DFT results

1. clean TiN(100), reaction [C2H3O2]* + Mo(C6H6)2 → [C2H3O2]Mo(C6H6)* + C6H6 at a full inhibitor layer of acetic acid (bound by AcOH → C2H3O2* + ½ H2; 5.6 per nm²), 1.78 nm² supercell, gas pressure 10 Pa: transition-state theory on rev-vdW-DF2//r²SCAN+rVV10 (remark: not checked against measurements; a structure isn't fully relaxed; from a constrained structure, not a true saddle; with estimated vibrations) base-10 logarithm of the per-site net rate in s⁻¹ at 150 °C, assuming no competing reactions -40.4, base-10 logarithm of the per-site net rate in s⁻¹ at 250 °C, assuming no competing reactions -32.7, base-10 logarithm of the per-site net rate in s⁻¹ at 350 °C, assuming no competing reactions -27.4
2. gallium nitride, V_N-Sn_Ga associate, charge 0, atom: N with 3 Ga at 1.96 to 1.98 Å and 1 Sn at 2.17 Å, 2.2 Å from the defect: r²SCAN ΔSCF (remark: such values missed their lab check) N 1s binding energy shift with respect to the pristine bulk 0.11 eV, N 1s initial-state CLS vs. defect-free bulk 0.34 eV, final-state term of the N 1s CLS (referenced to the defect-free bulk) -0.23 eV
3. an O vacancy in amorphous In-Ga-Zn oxide (In:Ga:Zn = 3:2:1), 174-atom sample no. 4: HISS (remark: a learned potential made the glass; not checked against measurements) E_CBM − ε(+2/0), each charge state in its own ground-state site -0.21 eV
4. LaPdIn2 (space group #63), structure optimized with r2SCAN, axes chosen so that b > c > a: LAK + Boltzmann transport with a constant mean free path (remark: the same calculation in r2SCAN missed its lab check) apparent charge-carrier density from the modulus of the mean Hall constant at 295 K 3.51 ×10²² cm⁻³, Hall mobility at 295 K divided by the mean free path in nm 0.998 cm² V⁻¹ s⁻¹
5. the first transition state in the aqueous cleavage of the Si-O bond of SiH(SiH3)2-OH (a cluster model of silicon) by HF with H3O⁺, 3 further explicit waters, etchant at 1 mol/L, its parts already together, associative path; at this point: Si-F forms and 3 H transfers: B3LYP-D4/C-PCM d(Si–O) for the bond to the leaving group 1.793 Å, imaginary frequency magnitude 417 cm-1, bond-forming Si–F distance 2.237 Å, angle of the bond being formed to the leaving-group bond 175 deg
6. HF adsorbed on Ir(211) already carrying 12.8 F adatoms per square nanometre, cell cross-section 1.09 nm^2: r²SCAN+rVV10//rev-vdW-DF2 (remark: the same calculation in rev-vdW-DF2 missed its lab check on clean surfaces; the layer rearranges into a higher form than its reference, and a lower one may exist; an adsorbed state may be short-lived) surface binding energy of the adsorbate, E_b (negative if bound) -0.63 eV
7. surface dissociation step CH2CHCH2* + * → CH2CHCH* + H* on Al/Ir-terminated IrAl(110): RPBE//rev-vdW-DF2 (remark: not checked against measurements) reaction energy with each species adsorbed separately 0.29 eV
8. ZrCl4(AsH3) → ZrCl3(AsH3) + Cl (gas phase): r²SCAN-D4//ωB97X-D3(BJ) (remark: not checked against measurements) D_0 4.77 eV
9. [Cu(SO4)2]³⁻(aq), linear, singlet, ligand bound by 2 sulfuryl O; ligand, in any protonation state: sulfate: B3LYP-D4/C-PCM with no outer waters vibrational zero-point energy 87.3 kJ/mol, copper coordination number (CN) 2
10. splitting of chemisorbed CH2CHNH2 into adsorbed CHCHNH2 and a hydrogen adatom on Si-terminated NiSi2(111): optB88-vdW//rev-vdW-DF2 (remark: the same calculation in rev-vdW-DF2 missed its lab check) E_a from the adsorbed reactant 1.31 eV, apparent activation energy relative to the gas-phase reactant 0.22 eV
11. clean InP(110), surface In atom (bonded to 3 P, and to Cl of the adsorbate; 0.4 Å below the adsorbate-free surface's top heavy atom; one of 2 alike) beside intact adsorbed HfCl4, coverage = 0.68/nm2: PBEsol ΔSCF on r²SCAN+rVV10 geometries (remark: its lab check passed, but had no case like this) In 3d5/2 CLS relative to the substrate component 0.04 eV
12. second transition state in the aqueous cleavage of the Si-O bond of Si(OH)3-OPO(OH)2 (a cluster model of phosphosilicate glass) by HF with H3O⁺, 3 further explicit waters, etchant at 1 mol/L, its parts already together, associative path; at this point: H transfer: B3LYP-D4/C-PCM d(Si–O) for the bond to the leaving group 1.776 Å, imaginary frequency magnitude 529 cm-1
13. 3C-silicon carbide (space group #216), Ga_C center, defect charge +2, spin moment 3 μ_B, concentration 1·10²⁰ cm⁻³, neglecting scattering by free electrons and holes: HSE06 (partly with r²SCAN force constants) + T-matrix and Boltzmann transport (remark: the same calculation in r2SCAN missed its lab check on dopants that give free carriers; the defect's scattering is probably a little low; leaves out scattering by the defect's spin or reorientation; may not be converged in the phonon mesh; from a small supercell, whose images affect the defect strongly) lattice thermal conductivity κ_L at 300 K including only the force-constant perturbation of the defect 272 W/(m K)
14. clean Si(001)-2×1, strained by −1.5% in its plane, reaction Si2H6(g) → SiH3* + SiH3* (dissociative adsorption; the two halves go to facing atoms of two dimer rows) at whichever two nearby dimer atoms give the lowest path (bare Si and bare Si), 2.29 nm² cell: r²SCAN+rVV10 (remark: a state with two lone dangling bonds may have a lower, spin-polarized form) bond length r(Si–Si) in the reaction product (shorter of two bonds created) 2.34 Å, product r(Si–Si), max of 2 new bonds 2.35 Å
15. Ce-doped polar orthorhombic HfO2 (Pca2₁) with Ce on 12.5% of cation sites, (111) film, 0% biaxial strain, one Hf28Ce4O64 SQS: HSE06 on r²SCAN+rVV10 geometries (remark: not checked against measurements) theoretical bandgap energy (counting any defect levels) 3.88 eV
16. Mo6 cluster on freestanding monolayer MoS2 with one in 16 top S atoms missing, most favorable adsorption geometry found, cluster unreacted with the surface: rev-vdW-DF2 (remark: the same calculation in r2SCAN+rVV10 missed its lab check; each separated part has a vacancy of its own) energy gain per atom on clustering of isolated adatoms (positive if clustering is favourable) 0.45 eV, single-atom removal energy, referenced to an isolated adatom on the surface 0.42 eV